Computed values

Zn(NO3)2·2H2O (#14), electron transport | r2SCAN + spin-orbit coupling (remark: The electrons are so heavy that they may hop rather than move in bands, which the calculation assumes) | S (300 K, doping 1e+18 cm⁻³) -763 μV K⁻¹ | S (300 K, doping 1e+19 cm⁻³) -564 μV K⁻¹ | S (300 K, doping 1e+20 cm⁻³) -366 μV K⁻¹ | S (300 K, doping 1e+21 cm⁻³) -169 μV K⁻¹
Sr4As2O (#139) | r2SCAN+rVV10 | dNN(Sr–O) 2.41 angstrom | dNN(Sr–As) 3.11 angstrom
Ba2SrCaSe4 (#10) | r2SCAN+rVV10 | constant-volume specific heat (Cv, 298 K) 0.270 J g⁻¹ K⁻¹
CuCo4InSe8 (#216), calculated at 600 K | DFT-r2SCAN | median phonon mean free path for heat conduction 41 nm | median group velocity vg of the heat carriers 2.4 km/s | median τph (heat carriers) 16 ps